formula  symmetry  case  method  remark  result
Al$_2$PSb  Pmc2$_1$, no. 26  uniaxial strain ∥ [001]: +2.4%  GGA-PBEsol  -  mean atomic volume 25 A^3/atom
Y4S4TeSe  C2/m  -  MGGAC  -  calculated band gap E$_g$ 2.6 eV
La$_2$NiZn  Amm2, no. 38  -  PBEsol+DMFT  -  calculated band gap E$_g$ 0.0 eV
TaSb$_2$  I4/mmm, no. 139  cell parameters taken from HfSb$_2$  r²SCAN  doubtful  mean Fermi speed 7.490 10⁵ m/s